First-principles data

We ran rMS-RPBEl on HgTa$_{8}$ [I4/mmm, tetragonal] and found that its density of states within about 0.2 eV of the Fermi level is 0.807 states/eV per atom.
When Fe$_{14}$MnSi [Cmmm, orthorhombic] is calculated with PBEsol+DMFT, the largest lasting moment of a d shell in the paramagnet is 2.479 μB and the largest instantaneous moment of a d shell is 2.932 μB.
We ran DFT (LDA) on C$_{14}$H$_{4}$S$_{12}$ [P$\bar{1}$, triclinic] (+2.4% (010) biaxial strain, out-of-plane dimension fixed) and found that its calculated smallest direct gap is 1.055 eV.
We ran DFT (r2SCAN) on BiNY$_{2}$ [P4/nmm, tetragonal] (shear strain of +2.25% between the [100] and [001] directions) and found that its calculated band gap is 0.00 eV.